We ran r2SCAN meta-GGA on S substituting for Cl in Ba2H2O2ClI (P3m1) (1 in 4) and found that its theoretical largest spacing between adjacent energy levels near the Fermi level is 4.160 eV and its theoretical energy separation between the highest filled and lowest empty states is 0.000 eV.
We ran rev-vdW-DF2 on the (10-10) surface of hexagonal Y3PtIn3Sn2 (P-62m) (film thickness 13.0 Å) and found that its density of states N(E) averaged over approximately E_F ± 0.2 eV is 0.382 states/eV per atom.
We ran HSE06 hybrid DFT on the (010) surface of orthorhombic Ti4FeNi (Cmmm) (film thickness 14.3 Å) and found that its density of states N(E) averaged over approximately E_F ± 0.2 eV is 0.464 states/eV per atom, its spin polarization ratio near the Fermi energy is 25.16 % and its largest local magnetic moment (spin contribution) is 1.760 μB.
When the (100) surface of tetragonal Y2ZrP3 (I4/mmm) (film thickness 7.7 Å) is calculated with DFT (PBEsol), the vacuum work function is 3.75 eV.
We ran optB88-vdW on monoclinic Hf2Zr2VSe10 (C2/m) and found that its density of states N(E) averaged over approximately E_F ± 0.4 eV is 0.327 states/eV per atom, its spin polarization ratio near the Fermi energy is 64.37 % and its largest local magnetic moment (spin contribution) is 1.449 μB.
We ran HSE06 hybrid DFT on the (100) surface of CaY2O2 (I4/mmm) (7.8 Å film) and found that its vacuum work function is 2.74 eV.
We ran DFT (PBEsol) on the point defect Zn_Si in tetragonal CaRh2GaSi (I4mm) (substitution level 1/5) and found that its density of states N(E) averaged over approximately E_F ± 0.4 eV is 0.408 states/eV per atom.
When the (100) surface of KAuBr3 (C2/m) (5.4 Å film) is calculated with HISS (remark: doubtful: it includes the strain energy of another functional's geometry), the E_surf is 0.13 J/m^2.
We ran HSE06 hybrid DFT on the point defect Cu_Cr in Cu3Au-type CrPt3 (substitution level 1/8) and found that its density of states N(E) averaged over approximately E_F ± 0.4 eV is 0.761 states/eV per atom, its spin polarization ratio near the Fermi energy is 25.04 % and its largest local magnetic moment (spin contribution) is 3.418 μB.
We ran HSE06 hybrid DFT on Bi substituting for Pt in PtS (P42/mmc) (1 in 16) and found that its theoretical largest spacing between adjacent energy levels near the Fermi level is 1.216 eV and its theoretical energy separation between the highest filled and lowest empty states is 0.000 eV. As measured, undoped PtS (P42/mmc) has a band gap of 0.64 eV (thermal gap).
We ran DFT-LDA on the (110) surface of tetragonal CoNi3Cu2 (P4mm) (film thickness 3.5 Å) and found that its theoretical energy band gap is 0.00 eV.
We ran MACE-MPA-0 (machine-learned potential) on the (001) surface of orthorhombic CrCo (Pmma) (film thickness 8.6 Å) and found that its E_surf is 2.62 J/m^2.
We ran r2SCAN meta-GGA on monoclinic Ti8AlS9 (Cc) (pair in the middle configuration) and found that its density of states N(E) averaged over approximately E_F ± 0.4 eV is 0.371 states/eV per atom.
When cubic HfMn4In (F-43m) is calculated with DFT (PBEsol), the density of states N(E) averaged over approximately E_F ± 0.4 eV is 1.268 states/eV per atom, the spin polarization ratio near the Fermi energy is 25.76 % and the largest local magnetic moment (spin contribution) is 0.497 μB.
We ran r²SCAN+SOC on the point defect Mg_In in cubic PtIn2 (Fm-3m) (substitution level 1/16) and found that its density of states N(E) averaged over approximately E_F ± 0.4 eV is 0.396 states/eV per atom.
We ran HISS+SOC on the (110) surface of CaMgLaAg (P4mm) (8.0 Å film) and found that its theoretical energy band gap is 0.00 eV.